First-principles data

Formula; Space group; Case; Method; Remark; Result
bare RuAl(110); -; "C atom (bonded to 3 H and C; one of 4 alike) of intact adsorbed SiH3(NiPr2), coverage 1.00 per nm²"; r2SCAN ΔSCF on r2SCAN+rVV10 geometries; "not checked against measurements; at best metastable, as a reacted form is lower; the hole is probably overscreened in this small cell"; "C 1s binding energy shift with respect to C bound to 3 H and another C in gaseous SiH₃(NiPr₂) (adsorbate-free surface's work function added) -0.61 eV; final-state term of the C 1s CLS (ref. C bound to 3 H and C in SiH₃(NiPr₂) gas, adsorbate-free surface WF added) -1.63 eV"
pristine (1̄11) facet of m-ZrO₂; -; "C atom (in C2H6N; bonded to 3 H and N; 1.3 Å above the adsorbate-free surface's top heavy atom) of the adsorbed product of the step SiMe3(NMe2) → SiMe3* + NMe2*, coverage 0.75 per nm²"; r2SCAN ΔSCF on r2SCAN+rVV10 geometries; "not checked against measurements; the product may have lower forms"; "binding-energy offset of the C 1s XPS peak from that of C bonded to 3 H and one N in gas-phase N-(trimethylsilyl)dimethylamine -0.49 eV; initial-state term of the carbon 1s core-level shift (CLS), taking carbon bonded to 3 H and N in an isolated (CH₃)₃SiN(CH₃)₂ molecule as zero 1.06 eV; final-state contribution to the C 1s core-level shift relative to C bonded to 3 H and N in gas-phase SiMe3(NMe2) -1.55 eV"
non-crystalline SiO₂ carrying 4.1 OH per nm² of surface; -; "C atom (in a molecule with no bond to the surface; bonded to 3 H and O; one of 3 alike) of intact adsorbed Si(nPr)(OMe)3, coverage 0.69 per nm²"; PBEsol ΔSCF on r2SCAN+rVV10 geometries; "not checked against measurements; one small patch, and a learned potential made the glass; the surface is metastable, as it has a lower form"; core-level C 1s binding-energy shift (relative to C bonded to 3 H and O in gaseous Si(nPr)(OMe)3) -0.20 eV
ruthenium (0001) bearing a complete H adlayer in the fcc positions; -; C atom (bonded to 3 H and C) of intact adsorbed BuNH2, coverage 0.99 per nm²; PBEsol ΔSCF on r2SCAN+rVV10 geometries; "not checked against measurements; the hole is probably overscreened in this small cell"; core-level C 1s binding-energy shift (relative to C bonded to 3 H and C in gaseous BuNH2, after adding the adsorbate-free surface's work function) -0.57 eV
clean Mo(110); -; C atom (bonded to H and 2 C, and to 2 Mo of the surface) of intact adsorbed CoCp2, coverage 0.89 per nm²; PBEsol ΔSCF on r2SCAN+rVV10 geometries; "not checked against measurements; partly dissociated, with a bond stretched by over 18%"; work-function-corrected C 1s binding energy shift vs. C with 4 bonded H neighbours in CH₄ vapour (Φ of the adsorbate-free surface added) -1.83 eV
clean Cu(111); -; "C atom (bonded to H and 2 N; C-N 1.33 to 1.35 Å) of intact adsorbed 1,2,4-triazole, coverage 1.14 per nm²"; r2SCAN ΔSCF on r2SCAN+rVV10 geometries; not checked against measurements; "core-level C 1s binding-energy shift (relative to C bonded to H and 2 N in gaseous triazole, 1.32 and 1.36 Å from its heavy neighbours, after adding the adsorbate-free surface's work function) -1.16 eV; initial-state part of the C 1s shift (relative to C bonded to H and 2 N in gaseous triazole, 1.32 and 1.36 Å from its heavy neighbours, after adding the adsorbate-free surface's work function) 1.57 eV; final-state (screening) part of the C 1s shift (relative to C bonded to H and 2 N in gaseous triazole, 1.32 and 1.36 Å from its heavy neighbours, after adding the adsorbate-free surface's work function) -2.73 eV"
hydroxyl-covered monoclinic HfO₂(1̄11) with OH densities of 2.3 nm⁻² (terminal) and 2.3 nm⁻² (bridging); -; "C atom (in C5H9O2; bonded to 4 C) of reacted tBuCOOH (split into C5H9O2 (on Hf) and H (on O)), coverage 0.76 per nm²"; HSE06 ΔSCF on r2SCAN+rVV10 geometries; "not checked against measurements; other products may be lower"; core-level C 1s binding-energy shift (relative to C bonded to 4 C in gaseous tBuCOOH) -0.68 eV
4H-SiC with SiO₂ films on its polar faces (model 2); -; "C atom (bonded to 1 C at 1.69 Å and 3 Si at 1.90 to 1.91 Å; 0.0 Å from the defect's centre; at the interface at the Si face (0001) of 4H-SiC) at a C dangling bond (backed by three Si, a C adatom over a second-layer C) (charge +1; at the interface at the Si face (0001) of 4H-SiC) in a stack"; HSE06 ΔSCF; "atoms' shifts narrowly missed their lab check; one small model of the interface"; C 1s core-level shift relative to the mean binding energy inside defect-free 4H-SiC 2.24 eV
Ir(111), with a quarter layer of O in fcc hollows (2×2); -; "C atom (in C3H5O; bonded to O and C, and to O of the surface) of reacted EtCOOH (split into C3H5O (on Ir and O) and OH (on Ir)), coverage 0.98 per nm²"; RPBE ΔSCF on r2SCAN+rVV10 geometries; "not checked against measurements; other products may be lower"; C 1s core-electron binding energy shift (ΔCEBE) from C bonded to 2 O and C in an isolated EtCOOH molecule, with the adsorbate-free slab's work function added -2.42 eV
4H-CSi; #186; pair made of an As substitutional on Si and an O interstitial defect, 4H polytype, charge -1, on the Si site with 4 C at 1.88 to 1.89 Å, atom: C with 3 Si at 1.84 to 1.97 Å, 1 As at 1.94 Å and 1 O at 2.35 Å, 1.9 Å from the defect; r2SCAN ΔSCF; such values missed their lab check; "C 1s core-level shift relative to the same site in the perfect crystal 0.00 eV; ΔEB(C 1s) relative to the perfect-crystal C site average -0.02 eV; initial-state C 1s binding-energy shift with respect to the corresponding site in the pristine crystal 0.19 eV; final-state term of the C 1s CLS (referenced to the equivalent site in the defect-free bulk) -0.19 eV"
non-crystalline Al₂O₃ carrying 7.2 OH per nm² of surface; -; "C atom (bonded to 3 H and B; C-B 1.61 Å) of intact adsorbed BMe3, coverage 0.90 per nm²"; PBEsol ΔSCF on r2SCAN+rVV10 geometries; "not checked against measurements; one small patch, and a learned potential made the glass; the surface is metastable, as it has a lower form"; core-level C 1s binding-energy shift (relative to C bonded to 3 H and B in gaseous BMe3) -1.79 eV
amorphous InGaZnO4 with 6.9 OH per nm²; -; "C atom (in C10H31N5Ta; bonded to 3 H and N; one of 10 alike) of reacted Ta(NMe2)5 (turned into C10H31N5Ta (with H from the slab, on Ga and O)), coverage 0.86 per nm²"; r2SCAN ΔSCF on r2SCAN+rVV10 geometries; "not checked against measurements; one small patch, and a learned potential made the glass; the surface is metastable, as it has a lower form; other products may be lower"; "core-level C 1s binding-energy shift (relative to C bonded to 3 H and N in gaseous Ta(NMe2)5) 0.03 eV; initial-state part of the C 1s shift (relative to C bonded to 3 H and N in gaseous Ta(NMe2)5) 0.81 eV; final-state (screening) part of the C 1s shift (relative to C bonded to 3 H and N in gaseous Ta(NMe2)5) -0.78 eV"
bare Co(0001); -; "C atom (in CH3In; bonded to 3 H and In) of reacted InMe3 (split into CH3In (on Co) and 2 × CH3 (on Co)), coverage 1.19 per nm²"; r2SCAN ΔSCF on r2SCAN+rVV10 geometries; "not checked against measurements; other products may be lower; the hole is probably overscreened in this small cell; a charge-transfer final state, so the main line may lie higher"; "C 1s CLS (ref.: C bonded to 3 H and In in InMe3 gas, WF of adsorbate-free surface added) -0.33 eV; final-state (screening) part of the C 1s shift (relative to C bonded to 3 H and In in gaseous InMe3, after adding the adsorbate-free surface's work function) -2.00 eV"
clean W(110); -; "C atom (in C6H5S; bonded to H and 2 C, and to W of the surface; C-C 1.44 Å, C-surface W 2.53 Å; one of 2 alike) of reacted PhSH (split into C6H5S (on W) and H (on W)), coverage 0.88 per nm²"; RPBE ΔSCF on r2SCAN+rVV10 geometries; "not checked against measurements; other products may be lower"; core-level C 1s binding-energy shift (relative to C bonded to H and 2 C in gaseous PhSH, 1.39 and 1.40 Å from its heavy neighbours, after adding the adsorbate-free surface's work function) -0.74 eV
NH₂/NH-terminated β-Si₃N₄(0001) with 6.0 NH₂ nm⁻² and 6.0 NH nm⁻²; -; "C atom (in C7H13N2Zr; bonded to 3 H and N; one of 2 alike) of the adsorbed product of the step N-Zr(C5H5)(NMe2)2* + NH3 → N-Zr(C5H5)(NH2)(NMe2)* + HNMe2 (earlier: ZrCp(NMe2)3 binds at N-H and loses NMe2 as HNMe2), coverage 0.67 per nm²"; HSE06 ΔSCF on r2SCAN+rVV10 geometries; "not checked against measurements; the product may have lower forms"; shift in C 1s binding energy from that of C bonded to 3 H and N in tris(dimethylamido)cyclopentadienylzirconium vapour -1.14 eV
clean Rh(111); -; "C atom (bonded to 3 H and Si; C-Si 1.89 Å) of intact adsorbed SiMe4, coverage 1.01 per nm²"; PBEsol ΔSCF on r2SCAN+rVV10 geometries; not checked against measurements; core-level C 1s binding-energy shift (relative to C bonded to 3 H and Si in gaseous SiMe4, after adding the adsorbate-free surface's work function) -1.28 eV